Calculated properties

| formula | system | theory | remark | result |
|---|---|---|---|---|
| a C dangling bond (backed by three Si) near the interface of SiO2 on the polar faces of 4H-SiC (model 4) | 0.8 Å into the 4H-SiC from interface 2, the C face, (000-1), of 4H-SiC against SiO2, total charge 0, reaction: C• + H2 → C-H + H | RPBE + transition-state theory with a kT/h prefactor | one path at one site in one model; the products have a lower arrangement; the same calculation in HSE06 missed its lab check | log10(k<sub>rev</sub>/s⁻¹) with zero-point energy correction at 125 °C 8.7; log10(k<sub>rev</sub>/s⁻¹) with zero-point energy correction at 400 °C 10.7 |
| V_O–N complex near the a-SiO<sub>2</sub>/a-InGaZnO<sub>4</sub> interface, model 2 | 0.5 Å from interface 2 on the amorphous InGaZnO<sub>4</sub> side | TASK | one site in one model; a metastable level in HSE06; the glass itself may hold the carrier; the same calculation in HSE06 missed its lab check | trap energy E<sub>T</sub> − E<sub>V</sub> for the +1/0 transition, with respect to the a-InGaZnO<sub>4</sub> valence band 0.46 eV; trap energy E<sub>T</sub> − E<sub>V</sub> for the 0/-1 transition, with respect to the a-InGaZnO<sub>4</sub> valence band 0.35 eV |
| CCN* → C2* + N* on Al/Co-terminated CoAl(110) | - | optB88-vdW//rev-vdW-DF2 | not checked against measurements; the program warned about an electronic state | Δ<sub>r</sub>E for separately adsorbed species -0.35 eV |
| gaseous ZrF4(CO) | name: carbonyltetrafluorozirconium | binary-encounter-Bethe (BEB) theory on Hartree-Fock orbitals with an ωB97M-V threshold | not checked against measurements; its ionization threshold is unsure; Hartree-Fock's electronic state may differ from DFT's | electron-impact total ionization cross section (TICS) at 200 eV 8.56 Å²; electron-impact total ionization cross section (TICS) at 500 eV 5.72 Å²; electron-impact total ionization cross section (TICS) at 1000 eV 3.66 Å² |